Computed values

Within r²SCAN shifted to the HSE06 gap with spin–orbit coupling, BiScSe3 (space group R3m) is found to have a static refractive index n(0) of 3.61, an electronic contribution to the dielectric constant of 13.0, an index of refraction n for 589 nm light of 4.08, an optical anisotropy Δn in the long-wavelength limit of 0.249, an optical birefringence at 589 nm of 0.036 and a direct absorption onset at α = 1 μm⁻¹ of 0.73 eV.
Within DFT (r2SCAN), Ga8 Sn1 Zn6 (space group R-3) is found to have a Fermi-level DOS including spin-orbit effects of 0.30 per eV per atom.
NaPuVCl6 (space group P-31c) was studied in r²SCAN+U+rVV10 shifted to the HSE06 gap, where its n_o(589 nm) equals 1.83 and its refractive index along the c axis at 589 nm equals 1.75.
Cs2 Np1 Sc2 Te6 (space group C2/m) was studied in r²SCAN+rVV10 shifted to the HSE06 gap, where its static refractive index n(0) equals 2.66, its electronic contribution to the dielectric constant equals 7.09, its index of refraction n for 589 nm light equals 2.97, its optical anisotropy Δn in the long-wavelength limit equals 0.359, its optical birefringence at 589 nm equals 0.578 and its direct absorption onset at α = 1 μm⁻¹ equals 1.61 eV.